Computed values

Crystal & Space group & Case & Method & Modulus of rigidity [GPa] & E [GPa] \\
\hline
RbSi$_{2}$As$_{2}$ & C2/m & - & DFT (r2SCAN) & 27 & 66 \\
CaOs$_{4}$B$_{4}$ & P4$_{2}$/n & spin polarisation off & DFT (PBE) & 84 & 226 \\
CsTl2TaTe4 & I-42m & - & r2SCAN+rVV10 & 7 & 19 \\
Na$_{2}$GeN$_{2}$ & Pbcn & spin polarisation off & r2SCAN+rVV10 & 42 & 107 \\
GdLuS$_{3}$ & Cmcm & - & r2SCAN+rVV10 & 36 & 94 \\
UB & Cmcm & - & DFT (r2SCAN) & 165 & 387 \\
CeTh$_{7}$ & Fm-3m & - & DFT (r2SCAN) & 37.3 & 89 \\
BaCe$_{2}$VN$_{5}$ & Immm & - & DFT (r2SCAN) & 83 & 214 \\